Task: estimate the PBEsol ΔSCF on r2SCAN+rVV10 geometries result for a Ru atom (bonded to 7 C, and to 2 Al of the surface) of intact adsorbed tricarbonyl(2,3-dimethylbutadiene)ruthenium on bare RuAl(110) (coverage 1.00 per nm²) (remark: not checked against measurements; at best metastable, as a reacted form is lower; less sure for a transition metal in a compound).
Answer: core-level Ru 3d5/2 binding-energy shift (relative to Ru bonded to 7 C in gaseous Ru(dmbd)(CO)3, after adding the adsorbate-free surface's work function) -2.22 eV